Calculated properties

Crystal	Symmetry	Method	Formation energy per atom [eV per atom]
RbKNaAs	P63mc	LDA	-0.40